First-principles data

[r2SCAN] TiPd2Au2 (space group P2_1/m, monoclinic): volume = 16 Å³/atom
[r2SCAN+U+rVV10] Cs3LiCr2Br9 (space group P-3m1, trigonal): volume = 30 Å³/atom
[r2SCAN] ScIrGa4Al (space group P4/mmm): volume = 17 Å³/atom
[r2SCAN+rVV10] C11H8Cl2N2OS (space group P-1, triclinic): volume = 11 Å³/atom
[r2SCAN] Sr2PdAmO6 (space group P21/c): volume = 14 Å³/atom
[r2SCAN+rVV10] Ag6TiCl12 (space group R-3): volume = 23 Å³/atom
[r2SCAN] Rh2SnSb (space group Pmc2_1, orthorhombic): volume = 19 Å³/atom
[r2SCAN] La10Ge3Bi3 (space group P-62m, hexagonal): volume = 33 Å³/atom
[r2SCAN+rVV10] Rb2SmHoSe4 (space group P2/m, monoclinic): volume = 31 Å³/atom
[r2SCAN+rVV10] C7H12AgBrN2O7S (space group P-1, triclinic): volume = 10 Å³/atom
[r2SCAN+rVV10] CsSnAsBr6 (space group P312): volume = 40 Å³/atom
[r2SCAN] Zr2AlSb3 (space group P-4m2, tetragonal): volume = 23 Å³/atom